According to r²SCAN, a (111)-oriented surface of Ho2Sn2O7 pyrochlore has a γ_surf of 1.36 J m⁻².
According to r²SCAN, a (111)-oriented surface of NaMgBO3 (C2/c) has a γ_surf of 1.01 J m⁻².
At the a photodiode's simulation (drift-diffusion, with HSE06's gap and AMSET on r2SCAN's bands) level, GeSiO4 (I-4) (remark: for evenly absorbed light, since the calculation absorbs none) shows a bandwidth (BW) as a photodiode of 0.11 GHz and a J_sat of 15.4 A/cm².
According to r2SCAN+rVV10, InSbTe3 (P2_1/m) has an average volume per atom of 32.3 A^3/atom.